Computed values

According to r2SCAN shifted to the HSE06 gap, RbNaSeO4 [P63, no. 173] has a long-wavelength refractive index of 1.53, an ion-clamped dielectric constant of 2.35, a refractive index at a wavelength of 589 nm of 1.55, an optical birefringence (λ → ∞) of 0.008, a birefringence Δn at 589 nm of 0.009 and an Abbe coefficient of 56. At the r2SCAN shifted to the HSE06 gap level, Na3Rh3GeO8 [R-3m, no. 166] shows a long-wavelength refractive index of 2.15, an ion-clamped dielectric constant of 4.61, a refractive index at a wavelength of 589 nm of 2.23, an optical birefringence (λ → ∞) of 0.294, a birefringence Δn at 589 nm of 0.341 and an Abbe coefficient of 18. According to r2SCAN+rVV10 shifted to the HSE06 gap, Li2InBr3 [P-4m2] has a long-wavelength refractive index of 2.00, an ion-clamped dielectric constant of 3.98, a refractive index at a wavelength of 589 nm of 2.08, an optical birefringence (λ → ∞) of 0.026, a birefringence Δn at 589 nm of 0.036 and an Abbe coefficient of 16. According to r2SCAN shifted to the HSE06 gap, CsHgAsO4 [P21/m, no. 11] has a long-wavelength refractive index of 1.79, an ion-clamped dielectric constant of 3.21, a refractive index at a wavelength of 589 nm of 1.83, an optical birefringence (λ → ∞) of 0.108, a birefringence Δn at 589 nm of 0.120 and an Abbe coefficient of 27. According to r2SCAN shifted to the HSE06 gap, CmAsO3 [P21/m, no. 11] has a long-wavelength refractive index of 2.17, an ion-clamped dielectric constant of 4.73, a refractive index at a wavelength of 589 nm of 2.23, an optical birefringence (λ → ∞) of 0.041, a birefringence Δn at 589 nm of 0.045 and an Abbe coefficient of 28. According to r2SCAN+rVV10 shifted to the HSE06 gap, MnAu2(CN)8·8H2O [P-1] has a long-wavelength refractive index of 1.61, an ion-clamped dielectric constant of 2.58, a refractive index at a wavelength of 589 nm of 1.63, an optical birefringence (λ → ∞) of 0.210, a birefringence Δn at 589 nm of 0.228 and an Abbe coefficient of 37. According to r2SCAN+rVV10 shifted to the HSE06 gap, C14H12N4PbS2 [Pc, no. 7] has a long-wavelength refractive index of 1.86, an ion-clamped dielectric constant of 3.46, a refractive index at a wavelength of 589 nm of 1.91, an optical birefringence (λ → ∞) of 0.250, a birefringence Δn at 589 nm of 0.279 and an Abbe coefficient of 22. According to r2SCAN+rVV10 shifted to the HSE06 gap, GaSF [P3m1] has a long-wavelength refractive index of 1.98, an ion-clamped dielectric constant of 3.90, a refractive index at a wavelength of 589 nm of 2.03, an optical birefringence (λ → ∞) of 0.276, a birefringence Δn at 589 nm of 0.315 and an Abbe coefficient of 24. At the r2SCAN shifted to the HSE06 gap level, Pr4O4Se3 [Amm2, no. 38] shows a long-wavelength refractive index of 2.61, an ion-clamped dielectric constant of 6.81, a refractive index at a wavelength of 589 nm of 3.11, an optical birefringence (λ → ∞) of 0.975, a birefringence Δn at 589 nm of 1.954 and a photon energy at which the direct absorption coefficient reaches 1 μm⁻¹ of 2.39 eV. At the r2SCAN+rVV10 shifted to the HSE06 gap level, K2AgPu2S6 [C2/m, no. 12] shows a long-wavelength refractive index of 3.24, an ion-clamped dielectric constant of 10.5, a refractive index at a wavelength of 589 nm of 2.13, an optical birefringence (λ → ∞) of 1.830, a birefringence Δn at 589 nm of 0.424 and a photon energy at which the direct absorption coefficient reaches 1 μm⁻¹ of 0.80 eV. At the r2SCAN shifted to the HSE06 gap level, TmRuF7 [P21/m] shows a long-wavelength refractive index of 1.59, an ion-clamped dielectric constant of 2.54, a refractive index at a wavelength of 589 nm of 1.62, an optical birefringence (λ → ∞) of 0.065, a birefringence Δn at 589 nm of 0.071 and a photon energy at which the direct absorption coefficient reaches 1 μm⁻¹ of 4.08 eV. At the r2SCAN shifted to the HSE06 gap level, K4AgMg3F12 [Im-3m, no. 229] shows a long-wavelength refractive index of 1.45, an ion-clamped dielectric constant of 2.10, a refractive index at a wavelength of 589 nm of 1.46, a photon energy at which the direct absorption coefficient reaches 1 μm⁻¹ of 2.63 eV, a calculated absorption onset relative to the band gap of 0.09 eV and a photon energy at which the direct absorption coefficient reaches 10 μm⁻¹ of 5.92 eV.